Calculated properties

compound  symmetry  functional  elastic Debye temperature θD [K]
lanthanum scandium aluminum oxide (La2ScAlO6)  #148  MACE-MPA-0 (machine-learned potential)  490.7